First-principles data

compound; symmetry; system; functional; remark; result
2H-aluminium nitride; -; N interstitial, net spin 1 μB at charge -2 and 0 μB at charge -3; HISS; "one charge is never the lowest (negative U); such values missed their lab check"; free-to-bound emission linewidth at 0 K (hole capture in charge state -3) 0.65 eV
rutile GeO2; P42/mnm; Os on Ge's site, net spin 0 μB at charge +2 and 1 μB at charge +1; HISS; "a lower electronic state was found; such values missed their lab check"; photoluminescence linewidth at 0 K for recombination of a conduction-band electron with the defect in charge state +2 0.61 eV
diamond cubic elemental silicon; -; N on a lattice site complexed with Sn on a lattice site, net spin 1 μB at charge 0 and 0 μB at charge -1; HISS; such values missed their lab check; free-to-bound emission linewidth at 0 K (hole capture in charge state -1) 0.18 eV
wurtzite zinc(II) oxide; #186; Ag-on-Zn substitution complexed with a vacant Zn site, net spin 1 μB at charge -2 and 0 μB at charge -3; DD-r2SCAN; "the pair isn't bound at some charges; such values missed their lab check"; free-to-bound emission linewidth at 0 K (hole capture in charge state -3) 0.35 eV
hexagonal lanthanum(III) oxide; -; Ti-on-La substitution, net spin 1 μB at charge +2 and 0 μB at charge +1; DD-r2SCAN; such values missed their lab check; photoluminescence linewidth at 0 K for recombination of a conduction-band electron with the defect in charge state +2 0.48 eV
sapphire (aluminium oxide); -; W-on-Al substitution, net spin 1 μB at charge +2 and 2 μB at charge +1; DD-r2SCAN; "a lower state was found; such values missed their lab check"; "photoluminescence linewidth at 0 K for recombination of a conduction-band electron with the defect in charge state +2 0.78 eV; free-to-bound emission linewidth at 0 K (hole capture in charge state +1) 0.73 eV"
zincblende zinc(II) sulfide; -; N-on-S substitution, net spin 1 μB at charge +2 and 0 μB at charge +1; HISS; "it has rearranged away from the named sites; such values missed their lab check"; photoluminescence linewidth at 0 K for recombination of a conduction-band electron with the defect in charge state +2 0.21 eV
monoclinic hafnium dioxide; -; C-on-O substitution complexed with a La-on-Hf substitution, on the O site with 3 Hf neighbours at a mean 2.08 Å, net spin 1 μB at charge +2 and 2 μB at charge +1, in a metastable form at charge +2; DD-r2SCAN; "it has rearranged away from the named sites; one charge is never the lowest (negative U); the host also self-traps holes; such values missed their lab check"; free-to-bound emission linewidth at 0 K (hole capture in charge state +1) 0.54 eV